With HSE06, we obtain for the trigonal Al1 O3 Sn1(10-11) surface (P-31m) (10.8 Å film) a calculated VBM–CBM gap of 2.70 eV. With r2SCAN+rVV10, we obtain for Pd6Ge2As (P-62m) a calculated VBM–CBM gap of 0.00 eV.